According to vdW-DF-C09, Nb₃SeS [#63] (remark: doubtful: it includes the strain energy of another functional's geometry) has a mixing energy relative to Nb₃Se₂ and Nb₃S₂ in the I4/mmm structure of 6.381 meV/atom.

At the r2SCAN meta-GGA level, Mg₁₄ZrNi [#187] shows an electronic DOS in a window of about ±0.4 eV centered on the Fermi energy of 0.459 states/eV per atom.

According to SG4, ordered Ta₁.₅Nb₀.₅Mo [#123] has an electronic DOS in a window of about ±0.4 eV centered on the Fermi energy of 0.995 states/eV per atom.

According to r2SCAN meta-GGA, the (110) surface of Rb2Cu2HfTe4 [C2/m] (11.9 Å film) has a surface formation energy of 0.27 J m⁻².

At the GGA-PBEsol level, RbNbS₃(010) [#36] (film 12.2 angstroms in thickness) shows a mean nearest-neighbour (NN) spacing of 2.524 Å, a film thickness measured between the outermost atomic centers of 10.16 Å and a shortest nearest-neighbor distance of 2.251 Å.

At the DFT-LDA level, Cs₂PbF₂Cl₂(100) [#139] (film 7.3 angstroms in thickness) (remark: doubtful: it includes the strain energy of another functional's geometry) shows a surface formation energy of 0.32 J m⁻².

According to HSE06 hybrid DFT, an atomically thin sheet of scandium oxide bromide has a lattice parameter along the a axis of 3.552 Å, a unit cell dimension b of 3.949 Å and a vertical height h between the lowest and highest atoms of 5.797 Å.

According to optPBE-vdW, a neutral Ti vacancy in HfTiCu2Ge4 [P4mm] (32-atom cell) has an electronic DOS in a window of about ±0.4 eV centered on the Fermi energy of 0.421 states/eV per atom.

According to HSEsol, CaPtPdAl₂ [#129] has an electronic DOS in a window of about ±0.4 eV centered on the Fermi energy of 0.382 states/eV per atom.

At the r2SCAN meta-GGA level, the (100) surface of Ta3Pd [Cmmm] (6.9 Å film) shows an electronic DOS in a window of about ±0.2 eV centered on the Fermi energy of 1.081 states/eV per atom.

According to HSE06 hybrid DFT, neutral N in an interstitial position (Nᵢ) in Rh₃Cu₅ [#166] (32-atom supercell) has an electronic DOS in a window of about ±0.4 eV centered on the Fermi energy of 0.519 states/eV per atom.

According to PET-MAD-S 1.6 (machine-learned potential), Pt₂ZnGa₂ [#164] has an E_f of -0.66 eV atom⁻¹.

At the SevenNet-l3i5 (machine-learned potential) level, SrMgNiGa [#160] (remark: without LO-TO splitting) shows an ω_max(Γ) of 255 cm⁻¹.

At the SevenNet-0 (machine-learned potential) level, Rh₂Co₃ [#139] (remark: without LO-TO splitting) shows an ω_max(Γ) of 251 cm⁻¹.

According to HISS+SOC, SrZnGa(112̄0) [#194] (film 9.1 angstroms in thickness) (remark: doubtful) has an electronic DOS in a window of about ±0.2 eV centered on the Fermi energy of 0.693 states/eV per atom.

At the PET-OMat-S (machine-learned potential) level, a neutral W-on-Mn antisite defect (W_Mn) in VWMoMn [#216] (32-atom simulation cell, with respect to the elemental phases) shows a formation energy E_f of 0.22 eV.

At the HSE06 hybrid DFT level, the (11-20) surface of CoRhF6 [R-3] (7.4 Å film) shows a net spin moment of 0.50 μB per atom.

According to r²SCAN+SOC, Ti substituting for Hf in HfCuSn [P63mc] (1 in 12) (remark: doubtful: it includes the strain energy of another functional's geometry) has a ΔE_sub of 0.18 eV.

According to HSE06 hybrid DFT, a neutral Sc monovacancy (VSc) in ScHf₄N₄ [#87] (36-atom supercell) has an electronic DOS in a window of about ±0.4 eV centered on the Fermi energy of 0.256 states/eV per atom.

According to TM, Ti₄VN₄(001) [#87] (film 6.3 angstroms in thickness) has a work function of 3.01 eV.

According to r²SCAN+rVV10+SOC, Pt₂Cu₂Al [#166] has an electronic DOS in a window of about ±0.4 eV centered on the Fermi energy of 0.545 states/eV per atom.

According to r²SCAN+rVV10, Ru2RhCo2Al5 [P1] has an electronic DOS in a window of about ±0.4 eV centered on the Fermi energy of 0.404 states/eV per atom.

According to r2SCAN meta-GGA, a neutral Ca-on-La antisite defect (CaLa) in CaLaTi₂O₆ [#155] (40-atom simulation cell, with respect to the elemental phases) (remark: doubtful: it includes the strain energy of another functional's geometry) has a formation energy E_f of 0.38 eV.

According to r2SCAN meta-GGA, SrPt₂GaAl(100) [#119] (film 4.2 angstroms in thickness) has a work function of 3.39 eV.

According to HSE06 hybrid DFT, Zn at the Cu position (ZnCu) in CaCu₂O₄ [#53] (sublattice concentration 1/8) (remark: doubtful: two programs disagree under PBEsol) has a ΔE_sub of -0.19 eV.

At the GGA-PBEsol level, Ni₄ZnAl [#12] shows an E_f of -0.30 eV atom⁻¹.

At the vdW-DF2 level, a neutral native Ge interstitial (Geᵢ) in ordered Sn₀.₁Ge₀.₃Si₀.₆ [#119] (30-atom simulation cell, with respect to the elemental phases) (remark: doubtful: it includes the strain energy of another functional's geometry) shows a formation energy E_f of 4.88 eV.

According to DFT-LDA, Zn at the Ga position (ZnGa) in digallium tetraiodide [#12] (sublattice concentration 1/8) has a theoretical largest spacing between adjacent energy levels near the Fermi level of 0.833 eV and a theoretical energy gap between occupied and unoccupied states of 0.000 eV.

At the DFT-LDA level, Pd₆CuAl₂(001) [#69] (film 18.2 angstroms in thickness) shows an electronic DOS in a window of about ±0.2 eV centered on the Fermi energy of 0.310 states/eV per atom.

At the r²SCAN+rVV10 level, a neutral Ga-on-Zn antisite defect (GaZn) (site 3 of 3) in ScZn₃GaO₆ [#160] (33-atom simulation cell, with respect to the elemental phases) (remark: doubtful: it includes the strain energy of another functional's geometry) shows a formation energy E_f of 0.25 eV.

According to HSE12s, the (010) surface of Cu2HgGeSSe3 [Cm] (4.0 Å film) has a theoretical direct gap Eg,dir of 2.171 eV.

According to HSE06 hybrid DFT, Ba₂H₃I(112̄0) [#164] (film 8.9 angstroms in thickness) has a theoretical band gap of 3.50 eV.